Computed values

ωB97M-V/C-PCM//B3LYP-D4 predicts that the aq. reaction producing SiH2(OH)2 + GeH4 from H2O + SiH2(OH)(GeH3) (undissociated molecules at 1 mol/L in pure water, no explicit solvent) (remark: checked against only a few measurements) has a Gibbs energy of reaction at 25 °C of -106.4 kJ/mol. PBE0-D3(BJ)/SMD//B3LYP-D4 predicts that HCl + Hf(OH)3(OHf(OH)3) → HfCl(OH)3 + Hf(OH)4 (in water) (undissociated molecules at 1 mol/L in pure water, no explicit solvent) (remark: checked against only a few measurements) has a Gibbs energy of reaction at 25 °C of -39.5 kJ/mol. ωB97M-V/C-PCM//B3LYP-D4 gives the aq. reaction producing H2O + GaCl2(OSbH2)(H2O) from H2O2 + GaCl2(SbH2)(H2O) (undissociated molecules at 1 mol/L in pure water, no explicit solvent) (remark: checked against only a few measurements) a Gibbs energy of reaction at 25 °C of -326.6 kJ/mol. ωB97M-V/SMD//B3LYP-D4 predicts that the aqueous reaction H2O2 + GeH2(SiH3)2 → H2O + GeH(OH)(SiH3)2 (undissociated molecules at 1 mol/L in pure water, no explicit solvent) (remark: checked against only a few measurements) has a Gibbs energy of reaction at 25 °C of -346.0 kJ/mol and an electronic energy of reaction of -363.0 kJ/mol. PBE0-D3(BJ)/SMD//B3LYP-D4 gives the aq. reaction producing SiF2(OH)2 + H2 from H2O + SiHF2(OH) (undissociated molecules at 1 mol/L in pure water, no explicit solvent) (remark: checked against only a few measurements) a Gibbs energy of reaction at 25 °C of -79.9 kJ/mol. PBE0-D3(BJ)/SMD//B3LYP-D4 predicts that the aqueous reaction H3PO4 + H4O6Si2 (SMILES O[Si]1(O)O[Si](O)(O)O1) → Si(OH)2(OSi(OH)3)(OP(O)(OH)2) (undissociated molecules at 1 mol/L in pure water, no explicit solvent) (remark: checked against only a few measurements) has a Gibbs energy of reaction at 25 °C of -83.4 kJ/mol. ωB97M-V/SMD//B3LYP-D4 gives the aqueous-phase reaction of In(OH)2(NHInF(OH)(H2O))(H2O) with HF to give In(OH)2(NH2)(H2O) and InF2(OH)(H2O) (undissociated molecules at 1 mol/L in pure water, no explicit solvent) (remark: checked against only a few measurements; the continuum hydrates HF too weakly) a Gibbs energy of reaction at 25 °C of -30.0 kJ/mol and an electronic energy of reaction of -13.5 kJ/mol. ωB97M-V/C-PCM//B3LYP-D4 predicts that HBr + Hf(OH)3(OHf(OH)3) → HfBr(OH)3 + Hf(OH)4 (in water) (undissociated molecules at 1 mol/L in pure water, no explicit solvent) (remark: checked against only a few measurements) has a Gibbs energy of reaction at 25 °C of -38.9 kJ/mol. LC-ωPBE-D3(BJ)/SMD//B3LYP-D4 gives the aq. reaction producing CH3COOH + SiH2(OH)(GeH3) from CH3C(O)OOH + SiH3(GeH3) (undissociated molecules at 1 mol/L in pure water, no explicit solvent) (remark: checked against only a few measurements) a Gibbs energy of reaction at 25 °C of -412.1 kJ/mol. PBE0-D3(BJ)/SMD//B3LYP-D4 predicts that the aqueous reaction CH3C(O)OOH + SiH(OH)(AsH2)(SiH3) → CH3COOH + Si(OH)2(AsH2)(SiH3) (undissociated molecules at 1 mol/L in pure water, no explicit solvent) (remark: checked against only a few measurements) has a Gibbs energy of reaction at 25 °C of -429.6 kJ/mol. LC-ωPBE-D3(BJ)/SMD//B3LYP-D4 predicts that the aq. reaction producing GeH(OH)(GeH3)(SiH3) + SiH4 from H2O + GeH(GeH3)(SiH3)2 (undissociated molecules at 1 mol/L in pure water, no explicit solvent) (remark: checked against only a few measurements) has a Gibbs energy of reaction at 25 °C of 13.7 kJ/mol. DLPNO-CCSD(T)/CBS//B3LYP-D4 plus ωB97M-V/SMD solvation gives the reaction H3PO4 + SiF3(OB(OH)2) → SiF3(OP(O)(OH)2) + B(OH)3 in aqueous solution (undissociated molecules at 1 mol/L in pure water, no explicit solvent) (remark: checked against only a few measurements) a Gibbs energy of reaction at 25 °C of 9.0 kJ/mol. PBE0-D3(BJ)/SMD//B3LYP-D4 predicts that the aqueous reaction H3PO4 + SiF(OH)2(OSiF3) → SiF3(OP(O)(OH)2) + SiF(OH)3 (undissociated molecules at 1 mol/L in pure water, no explicit solvent) (remark: checked against only a few measurements) has a Gibbs energy of reaction at 25 °C of 20.3 kJ/mol. PBE0-D3(BJ)/SMD//B3LYP-D4 gives the aq. reaction producing CH3COOH + Si(GeH3)3(OSiH2OH) from CH3C(O)OOH + Si(GeH3)3(SiH2OH) (undissociated molecules at 1 mol/L in pure water, no explicit solvent) (remark: checked against only a few measurements) a Gibbs energy of reaction at 25 °C of -477.1 kJ/mol. r²SCAN-D4/SMD//B3LYP-D4 predicts that NH2OH + Ta(O)(OH)2(OTa(O)(OH)2) → Ta(O)(OH)2(ONH2) + Ta(O)(OH)3 (in water) (undissociated molecules at 1 mol/L in pure water, no explicit solvent) (remark: checked against only a few measurements) has a Gibbs energy of reaction at 25 °C of -15.9 kJ/mol. LC-ωPBE-D3(BJ)/SMD//B3LYP-D4 predicts that the aqueous reaction HF + [B(OH)3(OSiH3)]⁻ → [BF(OH)3]⁻ + SiH3(OH) (undissociated molecules at 1 mol/L in pure water, no explicit solvent) (remark: ωB97M-V favors borates' fluorination far too much, to judge by measurements; the continuum hydrates HF too weakly; continuum solvation is poor at so high a charge) has a Gibbs energy of reaction at 25 °C of -50.3 kJ/mol. DLPNO-CCSD(T)/CBS//B3LYP-D4 plus ωB97M-V/SMD solvation predicts that the aqueous-phase reaction of Zn(OH)(OIn(OH)2(H2O))(H2O)2 with HF to give InF(OH)2(H2O) and Zn(OH)2(H2O)2 (undissociated molecules at 1 mol/L in pure water, no explicit solvent) (remark: checked against only a few measurements; the continuum hydrates HF too weakly) has a Gibbs energy of reaction at 25 °C of 15.1 kJ/mol. LC-ωPBE-D3(BJ)/SMD//B3LYP-D4 gives the reaction H3PO4 + Ti(OH)3(OSi(OH)3) → Ti(OH)3(OP(O)(OH)2) + Si(OH)4 in aqueous solution (undissociated molecules at 1 mol/L in pure water, no explicit solvent) (remark: checked against only a few measurements) a Gibbs energy of reaction at 25 °C of -10.1 kJ/mol. r²SCAN-D4/SMD//B3LYP-D4 gives the aq. reaction producing SiH3(NH2) + SiF(NH2)3 from HF + Si(NH2)3(NHSiH3) (undissociated molecules at 1 mol/L in pure water, no explicit solvent) (remark: checked against only a few measurements; the continuum hydrates HF too weakly) a Gibbs energy of reaction at 25 °C of -89.2 kJ/mol. r²SCAN-D4/SMD//B3LYP-D4 predicts that the aq. reaction producing SiH3(CH3) + SiF2(OH)2 from HF + SiF(OH)2(CH2SiH3) (undissociated molecules at 1 mol/L in pure water, no explicit solvent) (remark: checked against only a few measurements; the continuum hydrates HF too weakly) has a Gibbs energy of reaction at 25 °C of -127.0 kJ/mol. ωB97M-V/C-PCM//B3LYP-D4 predicts that the aqueous reaction SiF(GeH3)3 + H2O2 → SiF(GeH3)2(OGeH3) + H2O (undissociated molecules at 1 mol/L in pure water, no explicit solvent) (remark: checked against only a few measurements) has a Gibbs energy of reaction at 25 °C of -446.6 kJ/mol. PBE0-D3(BJ)/SMD//B3LYP-D4 predicts that the aqueous reaction HF + As(OH)2(OAs(OH)2) → AsF(OH)2 + As(OH)3 (undissociated molecules at 1 mol/L in pure water, no explicit solvent) (remark: checked against only a few measurements; the continuum hydrates HF too weakly) has a Gibbs energy of reaction at 25 °C of -36.3 kJ/mol. PBE0-D3(BJ)/SMD//B3LYP-D4 predicts that the aq. reaction producing SiH2F(OH) + SiH(OH)3 from HF + Si(OH)3(SiH2OH) (undissociated molecules at 1 mol/L in pure water, no explicit solvent) (remark: checked against only a few measurements; the continuum hydrates HF too weakly) has a Gibbs energy of reaction at 25 °C of -146.7 kJ/mol. r²SCAN-D4/SMD//B3LYP-D4 predicts that the solution-phase reaction H3PO4 + SiF2(OH)(NHSiH3) → SiH3(NH2) + SiF2(OH)(OP(O)(OH)2) with water as the solvent (undissociated molecules at 1 mol/L in pure water, no explicit solvent) (remark: checked against only a few measurements) has a Gibbs energy of reaction at 25 °C of -13.7 kJ/mol. r²SCAN-D4/SMD//B3LYP-D4 predicts that the aq. reaction producing H2O + SiH2(OH)(OSiH2PH2) from H2O2 + SiH2(OH)(SiH2PH2) (undissociated molecules at 1 mol/L in pure water, no explicit solvent) (remark: checked against only a few measurements) has a Gibbs energy of reaction at 25 °C of -523.2 kJ/mol. ωB97M-V/SMD//B3LYP-D4 predicts that H2O2 + Hf(OH)3(NHHf(OH)3) → Hf(OH)3(OOH) + Hf(OH)3(NH2) (in water) (undissociated molecules at 1 mol/L in pure water, no explicit solvent) (remark: checked against only a few measurements) has a Gibbs energy of reaction at 25 °C of -56.1 kJ/mol and an electronic energy of reaction of -61.1 kJ/mol. PBE0-D3(BJ)/SMD//B3LYP-D4 predicts that the aqueous reaction H3PO4 + Zr(OH)3(OSi(OH)3) → Si(OH)3(OP(O)(OH)2) + Zr(OH)4 (undissociated molecules at 1 mol/L in pure water, no explicit solvent) (remark: checked against only a few measurements) has a Gibbs energy of reaction at 25 °C of 20.3 kJ/mol. r²SCAN-D4/SMD//B3LYP-D4 predicts that the aqueous reaction H3PO4 + Si(OH)(SiH3)3 → H2O + Si(SiH3)3(OP(O)(OH)2) (undissociated molecules at 1 mol/L in pure water, no explicit solvent) (remark: checked against only a few measurements) has a Gibbs energy of reaction at 25 °C of 4.0 kJ/mol. DLPNO-CCSD(T)/CBS//B3LYP-D4 plus ωB97M-V/SMD solvation gives the aq. reaction producing H2O + SiH2F(OH) from SiH3F + H2O2 (undissociated molecules at 1 mol/L in pure water, no explicit solvent) (remark: checked against only a few measurements) a Gibbs energy of reaction at 25 °C of -455.1 kJ/mol. ωB97M-V/C-PCM//B3LYP-D4 gives the aq. reaction producing GeF(OH)3 + SH(GeH3) from HF + Ge(OH)3(SGeH3) (undissociated molecules at 1 mol/L in pure water, no explicit solvent) (remark: checked against only a few measurements) a Gibbs energy of reaction at 25 °C of -20.7 kJ/mol. PBE0-D3(BJ)/SMD//B3LYP-D4 predicts that the aqueous reaction HF + GeH(OH)(SiH3)2 → GeHF(OH)(SiH3) + SiH4 (undissociated molecules at 1 mol/L in pure water, no explicit solvent) (remark: checked against only a few measurements; the continuum hydrates HF too weakly) has a Gibbs energy of reaction at 25 °C of -48.3 kJ/mol. DLPNO-CCSD(T)/CBS//B3LYP-D4 plus ωB97M-V/SMD solvation gives the reaction H2O2 + [B(OH)3(OOH)]⁻ = H2O + [B(OH)2(OOH)2]⁻ (aqueous, as written) (undissociated molecules at 1 mol/L in pure water, no explicit solvent) (remark: checked against only a few measurements) a Gibbs energy of reaction at 25 °C of -12.2 kJ/mol.